In experiments on WC (P-6m2), the mean surface energy is 2.8 J/m². According to GGA-PBE, delta-tungsten carbide(11-20) surface (4.4 Å film) has a surface energy of 3.84 J/m².
According to r2SCAN+D4, Mg2 Te5 Zn3(010) surface [R3m] (6.6 Å film) has a surface energy of 0.41 J/m².
Measurements on Ag (Fm-3m) find a mean surface energy of 1.14 J/m² (crystal-vapor). At the SCC-DFTB (tight binding) level, fcc silver(110) surface (5.7 Å film) shows a surface energy of 1.18 J/m².
At the GGA-PBE level, the (111) surface of Al3Ag [Pm-3m] (14.1 Å film) shows a surface energy of 0.60 J/m².
At the GGA-PBE level, Cs1 Pt3 Rb1 S4(110) surface [Fmm2] (11.0 Å film) (remark: doubtful: it includes the strain energy of another functional's geometry) shows a surface energy of 0.79 J/m².
At the EAM (force field) level, gamma-titanium aluminide(110) surface [P4/mmm] (7.9 Å film) shows a surface energy of 1.18 J/m².
At the PET-OMAD-S (machine-learned potential) level, Mo1 N2 W1(100) surface [Pmm2] (7.1 Å film) shows a surface energy of 2.00 J/m².
At the PBE+D3 level, the (11-20) surface of CdAg [P-6m2] (7.5 Å film) (remark: doubtful: it includes the strain energy of another functional's geometry) shows a surface energy of 1.22 J/m².
According to PET-OMat-S (machine-learned potential), In1 Lu2 Pd2(100) surface [P4/mbm] (3.8 Å film) has a surface energy of 1.19 J/m².
In the lab, Bi (phase not stated) shows a mean surface energy of 0.55 J/m² (523 K). According to GGA-PBE, alpha-bismuth(11-20) surface (11.5 Å film) has a surface energy of 0.35 J/m².
At the PBE+D3(BJ) level, orthorhombic sodium fluoroborate(001) surface (13.8 Å film) (remark: doubtful: it includes the strain energy of another functional's geometry) shows a surface energy of 0.22 J/m².
At the LDA level, FeSi-type PtGa(001) surface (9.9 Å film) (remark: doubtful: it includes the strain energy of another functional's geometry) shows a surface energy of 1.38 J/m².
At the MACE-MPA-0 (machine-learned potential) level, Mg1 O2 Zn1(11-20) surface [R-3m] (4.6 Å film) shows a surface energy of 1.79 J/m².
At the r²SCAN level, the (001) surface of α-Sr2VO4 [I4/mmm] (6.3 Å film) shows a surface energy of 0.74 J/m².
According to rev-vdW-DF2, the (11-20) surface of HfNbC2 [R-3m] (4.8 Å film) (remark: doubtful: it includes the strain energy of another functional's geometry) has a surface energy of 3.80 J/m².
According to SevenNet-l3i5 (machine-learned potential), the (100) surface of CoNiGeSi [P21] (9.2 Å film) has a surface energy of 1.03 J/m².